DFT results

[DFT (r2SCAN)] Zr₁₂AgZn₃ (No. 123): unscreened plasma energy of free electrons = 3.04 eV, least unscreened plasma energy over polarisations = 2.65 eV, lowest plasmon = 14.19 eV, plasmonic quality −ε1/ε2 at 633 nm = 0.32, sunlight absorbed by an opaque piece = 36 %, daylight through a 10 nm film = 22 %